Calculated properties

Task: estimate the r²SCAN molecular dynamics result for the recoil ejection of Al from the surface of bare α-Al2O3(0001) (kick 50° from the outward normal at a random open azimuth to the outermost Al, which has 3 Al-O bonds to the surface, 1.37 nm² cell at 0 K, single trajectory after a 24.06 eV recoil).
Answer: magnetic moment within the Al's atomic spheres (at 6.42 fs) 0.00 μB, magnetic moment within the Al's atomic spheres (at 11.98 fs) 0.24 μB, magnetic moment within the Al's atomic spheres (at 18.84 fs) 0.16 μB, magnetic moment within the Al's atomic spheres (at 26.41 fs) 0.00 μB, magnetic moment within the Al's atomic spheres (at 35.58 fs) 0.00 μB and magnetic moment within the Al's atomic spheres (at 45.47 fs) 0.00 μB